| Compound | Space group | Case | Theory | Result |
|---|---|---|---|---|
| HfTa3Nb3C7 | R3m, rhombohedral | 2.5 GPa | r2SCAN | average volume per atom 11.3 Å³/atom |
| PbH4 | I-43m, cubic | - | SCAN+rVV10 | formation enthalpy 0.49 eV per atom |